Simulation summary

- wurtzite GaN (space group P63mc), Mn on Ga's site next to interstitial H, charge +1, spin 2, about Cs symmetry, nucleus: Ga with 4 N at 1.93 to 1.95 Å, 3.32 Å from the atom with the most spin, mean of 2 alike: HSE06 (remark: the isotropic part lacks core polarization) ⁶⁹Ga isotropic hyperfine coupling 17.9 MHz, anisotropic part (A∥ − a_iso)/2 of the ⁶⁹Ga hyperfine interaction 1.24 MHz